{"formula": "C15 Co2Nb", "case": "Ag_{Co} defect, sublattice concentration 1/16", "xc": "r2SCAN meta-GGA", "cell length a [Å]": 6.734, "mean dopant-site bond length (CN = 6) [Å]": 2.474, "ΔV_atom/V_atom [%]": 2.717}
{"formula": "tetragonal RuCs2Cl5Br", "sg": "I4mm, tetragonal", "case": "neutral V_{Ru} defect, 36-atom cell, chemical potentials of the pure elements", "xc": "SCAN+rVV10", "remark": "doubtful: it includes the strain energy of another functional's geometry", "E_f [eV]": 3.86}
{"formula": "tetragonal Mg2GeSe4", "sg": "I-42m, tetragonal", "xc": "PET-OMat-S (machine-learned potential)", "remark": "without LO-TO splitting", "highest Γ-point phonon frequency [cm-1]": 277}
{"formula": "monoclinic In2Cu3Pd4", "sg": "C2/m, monoclinic", "case": "(100) facet, 8.0 Å thin film", "xc": "HSE06 hybrid DFT", "theoretical E_gap [eV]": 0.00}
{"formula": "tetragonal InAgAu", "sg": "I4mm, tetragonal", "xc": "r2SCAN meta-GGA", "cell volume per atom [Å³/atom]": 19.2}
{"formula": "Al2AuSc3", "case": "(110) film, t ≈ 10 Å, outermost Al atoms replaced with Zn", "xc": "HISS+SOC", "remark": "doubtful: this k-mesh is coarse for a metal", "work function φ [eV]": 3.78}
{"formula": "In3SnBi", "sg": "C2/m", "xc": "DFT (PBEsol)", "E_f [eV per atom]": 0.01}
{"formula": "tetragonal RhCuSrSb2", "sg": "P4/nmm, tetragonal", "case": "(100) facet, 4.5 Å thin film", "xc": "v2-sregTM", "work function φ [eV]": 3.53}
{"formula": "hexagonal SnNi2", "sg": "P63/mmc, hexagonal", "case": "Pd_{Ni} defect (11-fold site), sublattice concentration 1/24", "xc": "r2SCAN meta-GGA", "DOS within ~0.4 eV of E_F [states/eV per atom]": 0.576}
{"formula": "tetragonal Zn4AuPd3", "sg": "P4/mmm, tetragonal", "case": "(110) facet, 10.2 Å thin film", "xc": "HSE06 hybrid DFT", "theoretical E_gap [eV]": 0.00}
{"formula": "RhIrW2", "case": "(110) film, t ≈ 8 Å, outermost Rh atoms replaced with Co", "xc": "HSEsol", "net magnetic moment μ [μB per atom]": 0.10}
{"formula": "Na3VBr6", "sg": "C2", "case": "neutral Br vacancy (site 2 of 3), 30-atom cell", "xc": "DFT (PBEsol)", "DOS within ~0.4 eV of E_F [states/eV per atom]": 0.420, "spin polarisation in the vicinity of the Fermi level [%]": 100, "total spin magnetic moment of the cell [μ_B]": 7, "largest local magnetic moment (spin contribution) [μ_B]": 2.134}
{"formula": "monoclinic ZrTeS4", "sg": "P2/m, monoclinic", "case": "sheet, 1 monolayer", "xc": "r²SCAN+rVV10", "CBM depth below vacuum [eV]": 4.77}
{"formula": "orthorhombic ordered Hf0.75Zr1.25O", "sg": "Imm2, orthorhombic", "xc": "HSE06 hybrid DFT", "theoretical E_gap [eV]": 0.00}
{"formula": "AlTa2C MAX phase", "case": "(10-10) facet, 8.0 Å thin film", "xc": "r²SCAN+SOC", "remark": "doubtful: it includes the strain energy of another functional's geometry", "γ_surf [J/m2]": 3.10}
{"formula": "triclinic SnPbSe2", "sg": "P-1, triclinic", "case": "Bi_{Se} defect (next to 2 Pb and 4 Sn), sublattice concentration 1/12", "xc": "DFT (PBEsol)", "energy of substitution [eV]": 1.63}
{"formula": "W3Ni2N", "sg": "P4132", "case": "P substituting for N, 1 in 4", "xc": "r²SCAN+rVV10", "DOS within ~0.4 eV of E_F [states/eV per atom]": 0.578}
{"formula": "diaboleite (H4Pb2CuO4Cl2)", "case": "Br_{Cl} defect (1-fold site), sublattice concentration 1/4", "xc": "MN15", "theoretical width of the largest electronic gap close to E_F [eV]": 4.481, "theoretical energy separation between the highest filled and lowest empty states [eV]": 4.481, "total spin magnetic moment of the cell [μ_B]": 2, "largest local magnetic moment (spin contribution) [μ_B]": 0.715}
{"formula": "Mg12RhIn3", "sg": "P4/mmm", "case": "Tl substituting for In (site 2 of 2), 1 in 6", "xc": "optPBE-vdW", "remark": "doubtful: it includes the strain energy of another functional's geometry", "energy of substitution [eV]": 0.19}
{"formula": "monoclinic ordered InTe0.375Se0.25S0.375", "sg": "Cm, monoclinic", "case": "neutral In_{Te} defect (site 1 of 3), 48-atom cell, chemical potentials of the pure elements", "xc": "HSE06 hybrid DFT", "remark": "doubtful: it includes the strain energy of another functional's geometry", "E_f [eV]": 0.33}
{"formula": "rhombohedral Ga6Cu8Ni", "sg": "R-3, rhombohedral", "case": "(10-11) facet, 11.0 Å thin film", "xc": "HSE06 hybrid DFT", "theoretical E_gap [eV]": 0.00}
{"formula": "monoclinic Sc2LaMg9", "sg": "C2/m, monoclinic", "case": "neutral V_{Mg} defect (10-fold site), 36 atoms/cell", "xc": "AM05", "DOS within ~0.4 eV of E_F [states/eV per atom]": 0.950}
{"formula": "rhombohedral SnCu2Br6", "sg": "R-3, rhombohedral", "xc": "HSE06+D3", "theoretical lowest direct bandgap [eV]": 1.629}
{"formula": "CuAu-type InCuS2", "case": "Mn_{Cu} defect, sublattice concentration 1/8", "xc": "DFT (PBEsol)", "remark": "doubtful: the moment doesn't fit the electron count, so bands are partly filled on this k-mesh", "total spin magnetic moment of the cell [μ_B]": 4.261, "largest local magnetic moment (spin contribution) [μ_B]": 3.765}